* rock-salt scandium mononitride, neutral vacant Sc site, 32-atom supercell: DFT-PBE (remark: doubtful) total spin magnetic moment of the cell 0.497 μ_B, largest single-site spin moment (m_max) 0.053 μ_B
* LuAlO3 in R32, P substituting for O (next to 2 Al and 2 Lu), 4.17% P: PBE+D3(BJ) total spin magnetic moment of the cell 1 μ_B, largest single-site spin moment (m_max) 0.519 μ_B
* thortveitite-type YDS, Ga-on-Si substitution, 25% Ga doping: revTPSS total spin magnetic moment of the cell 0.998 μ_B, largest single-site spin moment (m_max) 0.389 μ_B
* alpha-Si3N4 in P31c, S substituting for N (site 3 of 4), 1 in 16: PBE+D3(BJ) total spin magnetic moment of the cell 1 μ_B, largest single-site spin moment (m_max) 0.573 μ_B
* B₆C₃SeS₂, Sb-on-S substitution in a sheet, 1 in every 6 substituted: DFT-PBE (remark: doubtful: the moment doesn't fit the electron count, so bands are partly filled on this k-mesh) total spin magnetic moment of the cell 0.555 μ_B, largest single-site spin moment (m_max) 0.086 μ_B
* defect chalcopyrite cadmium selenogallate in #82, Tl-on-Cd substitution, 1 in every 5 substituted: PBE+D3 (remark: doubtful: the moment doesn't fit the electron count, so bands are partly filled on this k-mesh) total spin magnetic moment of the cell 0.886 μ_B, largest single-site spin moment (m_max) 0.181 μ_B
* wurtzite carborundum, N-on-C substitution, 1 in every 18 substituted: SCAN (remark: doubtful) total spin magnetic moment of the cell 0.000 μ_B, largest single-site spin moment (m_max) 0.000 μ_B
* CsNiCl3 in P63/mmc, Cu substituting for Ni, 25% Cu: DFT (LDA) total spin magnetic moment of the cell 5 μ_B, largest single-site spin moment (m_max) 1.377 μ_B
* tetradymite-type Bi₂Se₂Te, Ge-on-Bi substitution, 1 in every 14 substituted: DFT (LDA) (remark: doubtful) total spin magnetic moment of the cell 0.061 μ_B, largest single-site spin moment (m_max) 0.004 μ_B
* trigonal GeSi₂ in #164, neutral vacant Si site (next to 1 Ge and 3 Si), 24-atom supercell: DFT-PBEsol (remark: doubtful) total spin magnetic moment of the cell 0.222 μ_B, largest single-site spin moment (m_max) 0.036 μ_B
* Ge3N4 in P31c, neutral N vacancy (site 2 of 4), 28-atom cell: DFT-PBEsol (remark: doubtful: the moment doesn't fit the electron count, so bands are partly filled on this k-mesh) total spin magnetic moment of the cell 0.547 μ_B, largest single-site spin moment (m_max) 0.044 μ_B
* ilmenite-type LiNbO3 in R-3, neutral Nb-on-Li antisite, 40-atom cell: WC total spin magnetic moment of the cell 1.97 μ_B, largest single-site spin moment (m_max) 0.636 μ_B
* rock-salt aluminium nitride, C-on-N substitution, 1 in every 16 substituted: PW91 (remark: doubtful) total spin magnetic moment of the cell 0.343 μ_B, largest single-site spin moment (m_max) 0.113 μ_B
* trigonal Cd₃ZnSe₂Te₂ in #156, Cu-on-Zn substitution, 1 in every 4 substituted: revPBE (remark: doubtful: the moment doesn't fit the electron count, so bands are partly filled on this k-mesh) total spin magnetic moment of the cell 0.530 μ_B, largest single-site spin moment (m_max) 0.164 μ_B
* Bi3SbTe6, As substituting for Te (site 4 of 6) in a sheet, 1 in 12: DFT-PBE (remark: doubtful: the moment doesn't fit the electron count, so bands are partly filled on this k-mesh) total spin magnetic moment of the cell 0.778 μ_B, largest single-site spin moment (m_max) 0.083 μ_B
* cubic SmAgCu₄ in #216, Au-on-Ag substitution, 1 in every 4 substituted: DFT-PBEsol (remark: not the ground state) total spin magnetic moment of the cell 23.39 μ_B, largest single-site spin moment (m_max) 5.455 μ_B
* Mg3CdHg5Zn3S12 in P31m, neutral Hg vacancy (site 2 of 3), 24-atom cell: DFT-PBEsol (remark: doubtful: the moment doesn't fit the electron count, so bands are partly filled on this k-mesh) total spin magnetic moment of the cell 1.385 μ_B, largest single-site spin moment (m_max) 0.179 μ_B
* K2ClBr in R-3m, Se substituting for Cl, 25% Se: revPBE total spin magnetic moment of the cell 1 μ_B, largest single-site spin moment (m_max) 0.652 μ_B
* rhombohedral MgB₂TiO₆ in #148, In-on-Mg substitution, 1 in every 4 substituted: DFT-PBE total spin magnetic moment of the cell 1 μ_B, largest single-site spin moment (m_max) 0.220 μ_B
* indium(III) nitride, C-on-N substitution, 5.56% C doping: DFT-r2SCAN (remark: doubtful: the moment doesn't fit the electron count, so bands are partly filled on this k-mesh) total spin magnetic moment of the cell 0.851 μ_B, largest single-site spin moment (m_max) 0.179 μ_B
* rhombohedral manganese(II) selenide in #166, neutral Mn-on-Se antisite defect, 28-atom supercell: TPSS total spin magnetic moment of the cell 3 μ_B, largest single-site spin moment (m_max) 4.239 μ_B
* hydrophilite (calcium dichloride), Sb-on-Ca substitution, 12.5% Sb doping: DFT-PBEsol total spin magnetic moment of the cell 1 μ_B, largest single-site spin moment (m_max) 0.365 μ_B
* rutile-type zirconium oxide, F-on-O substitution, 12.5% F doping, +1% biaxial strain in the (001) plane: DFT-PBEsol (remark: doubtful: the moment doesn't fit the electron count, so bands are partly filled on this k-mesh) total spin magnetic moment of the cell 0.825 μ_B, largest single-site spin moment (m_max) 0.250 μ_B
* rhombohedral InBPSb in #160, neutral vacant P site, 28-atom supercell: DFT-PBE total spin magnetic moment of the cell 1 μ_B, largest single-site spin moment (m_max) 0.248 μ_B